DFT results

SnAg₂Te₃(100) surface in Cmc2₁, 20.2 Å thick film / PET-OMat-S (machine-learned potential) / surface formation energy 0.12 J/m2